- R3m-structured InGaZnO4 with 4.9×10²⁰ W atoms per cubic centimeter in place of 4% of its Ga atoms, layered crystal, Ga and Zn never sharing a layer, neutral dopant supercell, cell not relaxed after doping (undoped r2SCAN lattice), 3m site, no spin-orbit: TASK on r2SCAN geometries (remark: the same calculation in HSE06 missed its lab check; another form is close in energy, and other methods may prefer it) optical band gap widening of the undoped host with the same number of electrons in the rigid-band model 0.721 eV, optical mass m_opt of the unperturbed host bands filled to the same electron concentration 0.369 m0, unscreened Drude plasma frequency of the pure host with equivalent rigid-band electron doping 1.35 eV
- MgZnO2 (Pmc21) with Al on 12.5% of the Zn sites (2.6×10²¹ cm⁻³), ordered alloy, periodic array of neutral dopants, at the undoped r2SCAN lattice, no spin-orbit coupling: DFT-r2SCAN (remark: the same calculation in HSE06 missed its lab check) optical band gap widening of the undoped host with the same number of electrons in the rigid-band model 1.588 eV, optical mass m_opt of the unperturbed host bands filled to the same electron concentration 0.601 m0, unscreened Drude plasma frequency of the pure host with equivalent rigid-band electron doping 2.46 eV
- Sn-substituted InSb (F-43m, 3.12% Sn occupancy on the Sb site, 4.5×10²⁰ cm⁻³), periodic impurity array (q = 0), undoped r2SCAN+rVV10 latt. params., w/o SOC: HSE06 on r2SCAN geometries (remark: this method missed its lab check) optical band gap widening 0.355 eV, hole optical mass 0.365 m0, plasma energy Ep without background dielectric screening 1.30 eV
- GaSb (F-43m) with Hg on 3.12% of the Ga sites (5.5×10²⁰ cm⁻³), periodic array of neutral dopants, at the undoped r2SCAN+rVV10 lattice, no spin-orbit coupling: LAK on r2SCAN geometries (remark: the same calculation in HSE06 missed its lab check) shift of the absorption onset to higher energy on adding as many holes to the rigid bands of the undoped host 0.471 eV, optical effective mass of the undoped host at the same hole concentration in the rigid-band approximation 0.325 m0, bare plasma frequency ωp of the pristine host under rigid-band p-type doping to the same carrier density 1.53 eV
- P-4m2 GaAlAs2 with 3.4×10²⁰ S atoms/cm³ occupying 1.56% of the As positions, non-SOC calculation, ordered alloy host at its undoped r2SCAN lattice constants, periodic neutral impurity array: DFT-r2SCAN (remark: the same calculation in HSE06 missed its lab check; the sampled k-points may miss some valleys) optical bandgap increase of the undoped host with as many excess electrons in a homogeneous neutralizing background 0.309 eV, optical effective mass for the same electron doping modelled by a uniform neutralising background instead of dopants 0.276 m0, bare plasma energy of the jellium-doped host at the same electron density 1.31 eV
- Zn2SnO4 (P4122) with Zr on 6.25% of the Zn sites (1.5×10²¹ cm⁻³), periodic array of neutral dopants, site beside 6 O, at the undoped r2SCAN lattice, site symmetry 2, no spin-orbit coupling: DFT-r2SCAN (remark: the same calculation in HSE06 missed its lab check; another form is close in energy, and other methods may prefer it) optical band gap widening of the undoped host with the same number of electrons in the rigid-band model 1.912 eV, optical mass m_opt of the unperturbed host bands filled to the same electron concentration 0.591 m0, unscreened Drude plasma frequency of the pure host with equivalent rigid-band electron doping 2.68 eV
- wurtzite CdS (P63mc) with Br on 2.78% of the S sites (5.5×10²⁰ cm⁻³), periodic array of neutral dopants, at the undoped r2SCAN+rVV10 lattice, no spin-orbit coupling: HSE06 on r2SCAN geometries (remark: this method missed its lab check) optical band gap widening of the undoped host with the same number of electrons in the rigid-band model 1.106 eV, optical mass m_opt of the unperturbed host bands filled to the same electron concentration 0.358 m0, unscreened Drude plasma frequency of the pure host with equivalent rigid-band electron doping 1.46 eV
- Ce-substituted InGaZnO4 (R3m, 11.1% of the Zn sublattice, 1.4×10²¹ cm⁻³), layered Ga/Zn ordering, periodically repeated neutral impurities, r2SCAN lattice of the pure host crystal, spin-orbit coupling not included: TASK on r2SCAN geometries (remark: the same calculation in HSE06 missed its lab check) optical band gap widening of the undoped host with the same number of electrons in the rigid-band model 1.265 eV, optical mass m_opt of the unperturbed host bands filled to the same electron concentration 0.476 m0, unscreened Drude plasma frequency of the pure host with equivalent rigid-band electron doping 1.99 eV